GGA-PBEsol run on rhombohedral LaGaO3 (space group R-3c), Ge substituting for Ga, 1 in 6 finished: energy of substitution = 2.29 eV
r2SCAN+D3(BJ) run on Hf3Sn2S2Se8 (space group P-3m1) finished: theoretical maximum bandgap in the neighbourhood of the Fermi energy = 0.474 eV, theoretical E_LUMO − E_HOMO = 0.474 eV
r²SCAN run on PbGe₂Br₆ (space group C2/m), 2D sheet, 1 layer thick (remark: doubtful: it includes the strain energy of another functional's geometry) finished: ΔHf = -0.82 eV per atom
HSE run on pyroxene-type BiGaO₃, substitutional Hf impurity at the Bi site, 1/8 substitution finished: theoretical maximum bandgap in the neighbourhood of the Fermi energy = 1.625 eV, theoretical E_LUMO − E_HOMO = 1.050 eV, net spin magnetisation per cell = 1 μB, maximum site-projected spin moment = 0.121 μB
r2SCAN+SOC run on Pd₈CuIn₂(100) surface (space group C2/m), 20.0 Å thin film (remark: doubtful: it includes the strain energy of another functional's geometry) finished: E_surf = 1.44 J/m^2
HSE run on Zn₃SSe₂ (space group Cc) finished: theoretical lowest direct bandgap = 2.587 eV
optB88-vdW run on magnesium monoxide (space group Fm3̄m), substitutional Au impurity at the Mg site, 1/16 substitution finished: net spin magnetisation per cell = 1 μB, maximum site-projected spin moment = 0.473 μB
PBEsol+DMFT run on FeCo5 (space group P-3m1), (10-10) surface, 10.2 Å film (remark: doubtful: the cells may differ in a second way, such as a distortion that only some of them made, so their differences needn't come from the stated change) finished: largest long-lived d-shell local moment in the paramagnetic state = 2.208 μB, highest instantaneous on-site magnetic moment of the d electrons = 2.548 μB
HSE run on kesterite Cu₂ZnGeTe₄, substitutional Na impurity at the Cu site (site 2 of 2), 1/8 substitution finished: theoretical E_LUMO − E_HOMO = 0.835 eV
r²SCAN run on SrMgC₄ (space group C2/m) finished: atomic volume = 15.5 Å3/atom
r²SCAN run on TiCrIr₆ (space group P6̄m2), neutral Cr on the Ir site (site 1 of 2), 24-site supercell, all Δμ = 0 relative to the elemental phases (remark: doubtful: the cells may be in different spin or electronic states, so their differences needn't come from the stated change) finished: energy of formation = 0.26 eV
GAM run on anti-CdI2-type dititanium monoxide finished: mean density of states in a window of roughly ±0.4 eV centred on EF = 0.413 states/eV per atom
DFT-LDA run on gahnite (zinc aluminate), substitutional Ca impurity at the Zn site, 1/8 substitution (remark: doubtful: it includes the strain energy of another functional's geometry) finished: energy of substitution = -1.98 eV
LC-ωPBE run on Mg₂AgF₅ (space group Cmcm), substitutional Br impurity at the F site (site 3 of 3), 1/30 substitution finished: theoretical maximum bandgap in the neighbourhood of the Fermi energy = 9.498 eV, theoretical E_LUMO − E_HOMO = 9.498 eV
LAK run on Bi₂O₂ClBr (space group P4mm), substitutional Hf impurity at the Bi site (site 2 of 2), 1/8 substitution (remark: doubtful: it includes the strain energy of another functional's geometry) finished: energy of substitution = -3.32 eV
MS1 run on BaSr₃Ca₂Tc₂O₁₂ (space group P4̄) (remark: doubtful: it includes the strain energy of another functional's geometry) finished: ΔHf = -2.48 eV per atom